DFT results

Compound, Case, Theory, Remark, Energy of the transition state with respect to the neutral site plus free H2 [eV], Formation energy of the final state from the neutral site and gas-phase H2 [eV]
an O vacancy near the interface of SiO2 on relaxed Si0.25Ge0.75(001), "0.1 Å into the Si0.25Ge0.75 from interface 1, total charge 0, reaction: Si-Si + H2 → Si-H + H-Si", r²SCAN, one path at one site in one model; may include a change elsewhere in the stack; not checked against measurements, 2.31, 0.31